First-principles data

hexagonal Al3Cu2PdZr3 (P-62m) was studied in LDA, where its heat of formation equals -0.61 eV per atom.
Within GGA-PBEsol, tetragonal SnIn2S (I-42d) is found to have a heat of formation of -0.19 eV per atom.
monoclinic Sc2SSe2 (C2/m) was studied in r²SCAN, where its heat of formation equals -2.06 eV per atom.
Co2PdPtNi8 (C2/m) was studied in PET-OMat-S (machine-learned potential), where its heat of formation equals 0.00 eV per atom.
tetragonal TlCs4F5 (I4) was studied in GGA-PBEsol, where its heat of formation equals -2.46 eV per atom.
tetragonal CdLaMg4 (P4/mmm) was studied in SCAN (remark: doubtful: it includes the strain energy of another functional's geometry), where its heat of formation equals -0.12 eV per atom.
Within r²SCAN, Sn2ZrS3Te3 (P3m1) (remark: doubtful: it includes the strain energy of another functional's geometry) is found to have a heat of formation of -0.65 eV per atom.
Within r²SCAN, MgCdHg2Te4 (I-42m) is found to have a heat of formation of -0.50 eV per atom.
Within r²SCAN, trigonal Zn2C (P-3m1) is found to have a heat of formation of 0.90 eV per atom.
Within vdW-DF3-opt1, L12 MgAg3 is found to have a heat of formation of -0.17 eV per atom.
Within GGA-PBEsol, Na2RaSnSe4 (I-42m) is found to have a heat of formation of -1.09 eV per atom.
rhombohedral Hg2Cd3STe4 (R3m) was studied in N12, where its heat of formation equals -0.28 eV per atom.
trigonal Zn2Cd2MgSr (P-3m1) was studied in AM05, where its heat of formation equals -0.15 eV per atom.
Within GGA-PBEsol, SrAuO2 (P4/mmm) is found to have a heat of formation of -1.51 eV per atom.
Within mBEEF, orthorhombic MgSr2Sb2 (Cmc2_1) is found to have a heat of formation of -1.02 eV per atom.
chalcopyrite ZnGeN2 was studied in PET-OMat-S (machine-learned potential), where its heat of formation equals -0.24 eV per atom.
Within GGA-PBEsol, tetragonal GaAgY2 (P4/mmm) is found to have a heat of formation of -0.50 eV per atom.
Y3Pd2Ga (P4/mmm) was studied in r²SCAN+SOC, where its heat of formation equals -0.84 eV per atom.
Within LDA, monoclinic Au2FeMn3C2 (Pm) (remark: doubtful: it includes the strain energy of another functional's geometry) is found to have a heat of formation of 0.05 eV per atom.
Within LAK, tetragonal NiMn2Cr (P4/mmm) (remark: doubtful: it includes the strain energy of another functional's geometry) is found to have a heat of formation of 0.36 eV per atom.
Within r²SCAN, Hg2Be4S3Se3 (P3m1) is found to have a heat of formation of -0.69 eV per atom.
orthorhombic ZnPSe (Pmn2_1) was studied in GGA-PBEsol, where its heat of formation equals -0.11 eV per atom.
monoclinic SnPbSeTe (P2/m) was studied in GAM, where its heat of formation equals -0.30 eV per atom.
Within GGA-PBEsol, TiIr7 (Fm-3m) is found to have a heat of formation of -0.38 eV per atom.
Within BLYP, AuPt2Zn (I-4m2) (remark: doubtful: it includes the strain energy of another functional's geometry) is found to have a heat of formation of -0.11 eV per atom.
trigonal Sn2TiZrC4 (P3m1) was studied in PET-OMat-S (machine-learned potential), where its heat of formation equals 0.33 eV per atom.
cubic La2SrSe4 (Fd-3m) was studied in WC (remark: doubtful: it includes the strain energy of another functional's geometry), where its heat of formation equals -1.97 eV per atom.
orthorhombic Al3InP2Sb2 (Amm2) was studied in PET-MAD-S 1.6 (machine-learned potential), where its heat of formation equals -0.36 eV per atom.
orthorhombic ZnTi2N (Cmcm) was studied in r²SCAN, where its heat of formation equals -1.18 eV per atom.
Within MACE-MPA-0 (machine-learned potential), trigonal B4NP3 (P3m1) is found to have a heat of formation of -0.25 eV per atom.
tetragonal AlSr2O4 (I4/mmm) was studied in GGA-PBEsol, where its heat of formation equals -2.75 eV per atom.
monoclinic ZnMgGeSe2S2 (C2) was studied in GGA-PBEsol, where its heat of formation equals -0.70 eV per atom.